Calculated properties

| compound | space group | system | theory | remark | result |
|---|---|---|---|---|---|
| CdPd3O4 | Pm-3n, no. 223 | p-type carriers | r2SCAN + SOC | The undoped crystal's own electrons and holes change the coefficient by 10 μV/K or more up to 10²⁰ per cm³ at 300 K, up to 10²¹ at 600 K and up to 10²¹ at 900 K, and the second set's often at heavier doping and lower temperature too. Those values, of which some even have their sign reversed, hang on the overlap, and on giving electrons and holes the same relaxation time. r2SCAN can close a real gap | Seebeck coefficient at 600 K and a carrier concentration of 1e+18 cm⁻³ 18 uV/K; Seebeck coefficient at 600 K and a carrier concentration of 1e+19 cm⁻³ 19 uV/K; Seebeck coefficient at 600 K and a carrier concentration of 1e+20 cm⁻³ 30 uV/K; Seebeck coefficient at 600 K and a carrier concentration of 1e+21 cm⁻³ 90 uV/K |
| cubic La2O3 | Ia-3, no. 206 | calculated at 300 K | r²SCAN | - | cubic anharmonicity of the forces at classical thermal amplitudes as a percentage of the harmonic term 15; % of heat-carrying phonon scattering from 4ph processes 3; percentage contribution of tunneling to thermal conductivity 11 |
| Al2S3 | Cc, no. 9 | - | r²SCAN | - | Al RMS displacement per axis at 298 K 0.099 Å; S RMS displacement per axis at 298 K 0.104 Å |
| Ba3MnUS6 | R-3c, no. 167 | - | r2SCAN+rVV10 | - | average Ba vibrational frequency ωav 90 cm^-1; average Mn vibrational frequency ωav 140 cm^-1; average U vibrational frequency ωav 100 cm^-1; average S vibrational frequency ωav 209 cm^-1 |
| CaAgP | Pnma | - | r²SCAN | - | max. phonon frequency 296 cm^-1; frequency of the uppermost LO branch as q → 0 295 cm^-1; first moment of the normalized phonon density of states 165 cm^-1; Debye temperature from the mean phonon frequency 316 K; maximum phonon gap 10 cm^-1; ZPE 30.6 meV/atom |
| Zn3InAlO6 | R3m, no. 160 | calculated at 600 K | r²SCAN | - | median velocity of phonons carrying heat along the worst-conducting direction 2.6 km s⁻¹; median relaxation time of heat-carrying phonons along the lowest-κ direction 23 ps |
| Ag3SbSe4 | I-42m, no. 121 | - | r2SCAN+rVV10 | has imaginary modes; may be too low, without LO-TO splitting | max. phonon frequency 237 cm^-1 |
| Sn3O4 | P4_2/mbc, no. 135 | p-type carriers | HSE06 + SOC | - | maximum S²σ/τ at 300 K 14 ×10¹⁰ W/(m K² s); maximum S²σ/τ at 600 K 30 ×10¹⁰ W/(m K² s); maximum S²σ/τ at 900 K 39 ×10¹⁰ W/(m K² s) |